MoCp(CO)2(NO) adsorbed on Mo(110) precovered with 4.6 NH per nm², 1.75 nm² cell
functional: rev-vdW-DF2
remark: an adsorbed state may be short-lived
shortest molybdenum-molybdenum bond from adsorbate to surface: 2.70 Å
d_min(C–Mo), adsorbate C to surface Mo: 2.15 Å
d_min(O–Mo), adsorbate O to surface Mo: 2.06 Å
d_min(N–Mo), adsorbate N to surface Mo: 2.04 Å
maximum Mo-C bond length within the adsorbate: 2.37 Å
longest carbon-carbon bond length in the adsorbate: 1.43 Å